Computed values

DFT (r2SCAN) run on MnFe2Rh9 in P4/mmm finished: mean net atomic charge of Mn from Bader analysis = 0.92 e, mean net atomic charge of Fe from Bader analysis = 0.79 e, mean net atomic charge of Rh from Bader analysis = -0.28 e